Calculated properties

| Crystal | Theory | Valence offset (film less substrate) [eV] | Conduction offset (film less substrate) [eV] |
|---|---|---|---|
| P-3m1 SrMg2N2(0001) on P63/mmc WSe2(0001) | r2SCAN+rVV10 with HSE06 band edges | 0.38 | 1.91 |